Mg4SeTe3 in P3m1, -0.75% (0001) biaxial strain
functional: PET-OMat-S (machine-learned potential)
volume: 32 Å³ per atom